DFT results

Crystal & System & Functional & Remark & C_Q (e²qQ/h) of ⁷¹Ga [MHz] \\
\hline
InGaZnO4 quenched into the amorphous state at 3 K ps⁻¹ & Ga atom (bonded to 4 O; 1.95 Å from the defect) at an O vacancy holding one H (charge +1; as H on metal; the missing O was bonded to 2 Ga and 1 Zn; nearest metals Ga at 1.8 Å, Ga at 2.0 Å, Zn at 2.7 Å, Zn at 2.9 Å and Zn at 3.2 Å) & HSE06 on r²SCAN geometries & such values missed their lab check; a learned potential made the glass & 18.2 \\